Calculated properties

At the r2SCAN level, an O atom (bonded to 2 In and 2 Zn; 2.93 Å from the defect) at an O vacancy holding one H (charge +1; as H on metal; the missing O was bonded to 2 In and 1 Ga; nearest metals In at 2.1 Å, In at 2.2 Å, Ga at 2.9 Å, Zn at 3.8 Å and Zn at 4.1 Å) in InGaZnO4 (amorphous, low density, 5.53 g/cm³) (remark: not checked against measurements; a learned potential made the glass; without the cell's charged background, about 0.2 eV higher per unit of positive charge; with the core hole its sign may differ) shows an initial-state contribution to the O 1s binding energy shift from the average over O atoms in the defect-free film of -0.11 eV and an O 1s binding energy shift without final-state effects, relative to the same atom in the absence of the defect of 0.06 eV.